Q: What does PBEsol give for La4AuBr5 (C2/m) (remark: doubtful: it relaxed to a cell whose proportions differ from the given one's by over 8%)?
A: The D(E) averaged from about 0.4 eV below to about 0.4 eV above EF is 0.638 states/eV per atom.

Task: estimate the r²SCAN+SOC result for Ta substituting for Sn in A15 Mo3Sn (Pm-3n) (1 in 8).
Answer: ΔE_sub -0.08 eV

Q: What does SevenNet-0+D3(BJ) (machine-learned potential) give for Sc substituting for Ta in monoclinic LaTaO4 (P21/c) (1 in 4)?
A: The ΔE_sub is 3.61 eV.

Task: estimate the PBEsol result for an IrCoGe2(110) slab (P4/mmm) (slab thickness = 4.1 Å).
Answer: D(E) averaged from about 0.2 eV below to about 0.2 eV above EF 0.950 states/eV per atom, spin polarisation near the Fermi level -42.08 % and max. atomic spin moment ms 0.993 μB

Task: estimate the HSEsol result for a LaY4Se5(11-20) slab (R-3m) (slab thickness = 6.1 Å).
Answer: D(E) averaged from about 0.2 eV below to about 0.2 eV above EF 0.493 states/eV per atom

Task: estimate the GAM result for a neutral titanium vacancy (V_Ti) in TiMnPd6 (P4/mmm) (32 atoms per supercell, pure elements as reference) (remark: doubtful: it includes the strain energy of another functional's geometry).
Answer: formation enthalpy 3.44 eV

Q: What does PBEsol give for Mg3Rh2NiIn3 (P-62m) (remark: without LO-TO splitting)?
A: The top zone-centre optical mode is 255 cm^-1.

Q: What does PBEsol give for a neutral fluorine vacancy (V_F) (next to 1 Mn and 2 Zn) in MnZnF4 (Pnc2) (periodic cell with 24 atoms) (remark: not the ground state; doubtful)?
A: The theoretical largest gap near EF is 1.051 eV.

Q: What does vdW-DF3-opt2 give for a (100) thin film of SrTeO4 (~8 Å thick, outermost O replaced by Se)?
A: The ionization potential is 6.02 eV.

Task: estimate the PBEsol result for a (10-11) thin film of Ba4Au3 (approximately 9 Å thick).
Answer: vacuum work function 2.44 eV

Task: estimate the r²SCAN result for indium incorporated on the hafnium sublattice (In_Hf) in HfGeO4 (C2/c) (1 in every 4 substituted).
Answer: net spin magnetic moment per cell 0.999 μB and max. atomic spin moment ms 0.091 μB

Task: estimate the AM05 result for the (001) surface of TiVO4 (C2/m) (18.5 Å film).
Answer: total magnetic moment per atom 0.17 μ_B/atom